First-principles data

compound; case; method; remark; short lattice constant of the pseudocubic cell [angstrom]; second-longest pseudocubic lattice parameter [angstrom]; largest of the three pseudocubic cell lengths [angstrom]
antipolar orthorhombic (Pbca) Hf0.5Zr0.5O2 with Sn on 6.25% of the cation sites; clamped to the polar phase's (001) plane at 0% biaxial strain, in its own lowest orientation, one quasi-random Hf15Zr15Sn2O64 cell; PBEsol; not checked against measurements; 5.009; 5.033; 5.248
antipolar orthorhombic (Pbca) HfO2 with N on 1.56% of the anion sites and H on 1.56% of the anion sites; stress-free, Hf32O62NH cell; r²SCAN; not checked against measurements; 5.006; 5.070; 5.227
HfO2 + 9.38 at.% Sc + 9.38 at.% V (cation basis), orthorhombic Pbca, antipolar; stress-free, one quasi-random Hf26Sc3V3O64 cell; LDA; not checked against measurements; 4.906; 4.971; 5.140
antipolar orthorhombic ZrO2 (Pbca) with 3.12% N substitution on the anion sublattice and 1.56% compensating vacancies on the O sublattice; clamped to the polar phase's (111) plane at 0% biaxial strain, in its own lowest orientation, Zr32O61N2 cell; PBEsol; not checked against measurements; 5.033; 5.099; 5.245
ZrO2 + 3.12 at.% Ba + 6.25 at.% Ta (cation basis), orthorhombic Pbca, antipolar; stress-free, one quasi-random Zr29Ta2BaO64 cell; r2SCAN+rVV10; not checked against measurements; 5.046; 5.100; 5.272
nitrogen-doped HfO2, monoclinic P21/c polymorph, 3.12% anion-site substitution, 1.56% of O sites vacant as compensation; clamped to the polar phase's (001) plane at 0% biaxial strain, in its own lowest orientation, Hf32O61N2 cell; r²SCAN; not checked against measurements; 5.032; 5.242; 5.288
HfO2 in the tetragonal P42/nmc phase with 3.12% calcium and 6.25% tantalum substitution on the cation sublattice; stress-free, one quasi-random Hf29Ta2CaO64 cell; r²SCAN; "not checked against measurements; the tetragonal cell is distorted, and is tetragonal only on average"; 5.088; 5.093; 5.148